{"formula": "reaction of water with Ge(OH)3-OSiH3 (SiGe oxide cluster model) that breaks the Ge–O bond in aqueous solution", "case": "2 additional explicit water molecules, pure water, associative mechanism", "xc": "PBE0-D3(BJ)/SMD//B3LYP-D4", "remark": "this method missed its lab check; in ωB97M-V/SMD it lies below a neighboring minimum, so is no barrier from that side", "Gibbs energy of the first transition state relative to the separated reactants (Ge-O forms, 25 °C) [kJ/mol]": 27.2, "Gibbs energy of the second transition state relative to the separated reactants (2 H transfers, 25 °C) [kJ/mol]": 52.9, "Gibbs energy of the fourth transition state relative to the separated reactants (Ge-O breaks, 25 °C) [kJ/mol]": 45.5}